Calculated properties

## Zn(0001) coating on zircon-type ZrSiO4(100)
r2SCAN+rVV10 results
interlayer distance at the interface: 2.42 angstrom

## CaIn2P2(10-12)/Sr2TiO4(001) heterojunction
r2SCAN+rVV10 with HSE06 band edges results
VBO (film − the substrate): 3.54 eV
CBO (film − the substrate): 1.14 eV